HSE06 gives Si substituting for Ga in Ca5GaGe2 (I4/mcm) (1 in 4) (remark: doubtful: the average over energy may be far from the value at the Fermi level itself, and can even change the other way) a density of states N(E) averaged over approximately E_F ± 0.4 eV of 0.440 states/eV per atom.
HSEsol gives Mn substituting for Sb in Sc3Sb2Te (C2/m) (1 in 10) a density of states N(E) averaged over approximately E_F ± 0.4 eV of 0.210 states/eV per atom.
PBEsol gives Zr4V3N7 (#160) a density of states N(E) averaged over approximately E_F ± 0.4 eV of 0.598 states/eV per atom.
r2SCAN gives the point defect Mg_In in InSnSb (#186) (dopant: Mg, 25%) a density of states N(E) averaged over approximately E_F ± 0.4 eV of 0.338 states/eV per atom.
r2SCAN predicts that Cu2PdCo4Pt (P4/mmm) has a density of states N(E) averaged over approximately E_F ± 0.4 eV of 0.821 states/eV per atom, a spin polarization ratio near the Fermi energy of -68.30 % and a max. atomic spin moment m_s of 2.078 μB.
r2SCAN+rVV10 predicts that the neutral point defect Ni_Al in Ni3Cu2Al (#147) (periodic cell with 36 atoms) has a density of states N(E) averaged over approximately E_F ± 0.4 eV of 0.708 states/eV per atom, a spin polarization ratio near the Fermi energy of -42.82 %, a net spin magnetic moment per cell of 6.102 μB and a max. atomic spin moment m_s of 0.848 μB.
rev-vdW-DF2 predicts that the point defect Ru_Nb (site 2 of 2) in NbSe2 (#194) (site fraction 1/16) has a density of states N(E) averaged over approximately E_F ± 0.4 eV of 0.513 states/eV per atom.
optB88-vdW+U gives a neutral Cr vacancy in CrSnO2 (R-3m) (28-atom cell) a density of states N(E) averaged over approximately E_F ± 0.4 eV of 0.279 states/eV per atom, a spin polarization ratio near the Fermi energy of 53.60 %, a net spin magnetic moment per cell of 17.11 μB and a max. atomic spin moment m_s of 2.939 μB.
r2SCAN predicts that Pt2BiSe3 (#166) has a density of states N(E) averaged over approximately E_F ± 0.4 eV of 0.427 states/eV per atom.
HSE06 gives the neutral point defect V_Au in Mg4RhPd2Au (#166) (periodic cell with 32 atoms) a density of states N(E) averaged over approximately E_F ± 0.4 eV of 0.312 states/eV per atom.
LDA predicts that the neutral point defect O_i in Ti4CSb2P (#164) (periodic cell with 32 atoms) has a density of states N(E) averaged over approximately E_F ± 0.4 eV of 0.583 states/eV per atom.
PBEsol gives Ta2Ru5As (Pbam) a density of states N(E) averaged over approximately E_F ± 0.4 eV of 0.486 states/eV per atom, a polycrystalline shear modulus in the Voigt-Reuss-Hill approximation of 134.5 GPa, a VRH-averaged elastic modulus E of 348.1 GPa, a Voigt-Reuss-Hill Poisson ratio ν_VRH of 0.294, a polycrystalline P-wave velocity of 5.817 km/s and an aggregate shear-wave velocity V_S of 3.142 km/s.
HSE06 gives Pt2Co2SiGe (#99) a density of states N(E) averaged over approximately E_F ± 0.4 eV of 0.185 states/eV per atom, a spin polarization ratio near the Fermi energy of -37.22 % and a max. atomic spin moment m_s of 1.413 μB.
r2SCAN gives the point defect Sb_P (6-fold site) in SrHfP2 (#160) (site fraction 1/14) a density of states N(E) averaged over approximately E_F ± 0.4 eV of 0.144 states/eV per atom.
rev-vdW-DF2 gives the point defect Cd_Au (site 1 of 3) in Ba4SrAu5 (#123) (dopant: Cd, 10%) a density of states N(E) averaged over approximately E_F ± 0.4 eV of 0.740 states/eV per atom.
SG4 gives a neutral O interstitial in NbMoS2Se2 (Pmm2) (24-atom cell) a density of states N(E) averaged over approximately E_F ± 0.4 eV of 0.459 states/eV per atom.
r2SCAN predicts that S substituting for Se in Y6Te3Se2 (C2/m) (1 in 6) has a density of states N(E) averaged over approximately E_F ± 0.4 eV of 0.568 states/eV per atom.
r2SCAN predicts that the neutral point defect O_i in W2Ru5Co (#38) (periodic cell with 32 atoms) has a density of states N(E) averaged over approximately E_F ± 0.4 eV of 0.800 states/eV per atom.
r2SCAN predicts that Au3Cu5 (#65) has a density of states N(E) averaged over approximately E_F ± 0.4 eV of 0.260 states/eV per atom.
PBEsol gives the point defect Zn_Ga (8-fold site) in Au8Ga3Sn2 (#12) (site fraction 1/6) a density of states N(E) averaged over approximately E_F ± 0.4 eV of 0.319 states/eV per atom.
MVS predicts that Cd substituting for Mn in MnFe7 (I4/mmm) (1 in 4) (remark: doubtful: the result may owe much to the strain of another method's geometry) has a density of states N(E) averaged over approximately E_F ± 0.4 eV of 0.714 states/eV per atom, a spin polarization ratio near the Fermi energy of -64.10 %, a net spin magnetic moment per cell of 86.93 μB and a max. atomic spin moment m_s of 3.483 μB.
HSE06 predicts that a neutral Ir vacancy (site 3 of 3) in Y2Ir4Ge3Si (P-4m2) (30-atom cell) has a density of states N(E) averaged over approximately E_F ± 0.4 eV of 0.327 states/eV per atom.
HSE06 predicts that Hf4SiN3 (#194) has a density of states N(E) averaged over approximately E_F ± 0.4 eV of 0.311 states/eV per atom.
PBEsol predicts that S substituting for Te (site 2 of 2) in ScTe (P63/mmc) (6.25% S) (remark: doubtful: the average over energy may be far from the value at the Fermi level itself, and can even change the other way) has a density of states N(E) averaged over approximately E_F ± 0.4 eV of 0.642 states/eV per atom.